Computed values

Mg3SnBr6Cl2 (P-3m1) was studied in r2SCAN+rVV10 with independent particles and G0W0's gap, where its independent-particle electronic dielectric constant equals 3.53, its reciprocal dispersive power equals 31.0, its polarization-dependent absorption edge shift equals 0.00 eV and its absorption coefficient at 230 nm equals 27.11 per μm.
TiN (P6₃/mmc, No. 194) was studied in linear response in PBEsol, where its electron-phonon coupling constant equals 0.54.
Within r2SCAN+rVV10, AgGaTeSe (I212121) is found to have a theoretical Kane energy at the minimum direct band gap of 2.95 eV.
Ba2TaSbO6 (R3) was studied in a calculation of effective masses (r2SCAN on HSE06's structure, without spin-orbit coupling), where its r²SCAN mean hole effective mass m_h* equals 0.91 m₀, its electron density-of-states effective mass equals 1.25 m₀, its electron effective mass in the lightest direction equals 0.98 m₀, its heaviest principal electron mass equals 1.55 m₀, its vertical energy gap from the conduction band edge to the next band up equals 0.33 eV and its hole DOS mass equals 0.91 m₀.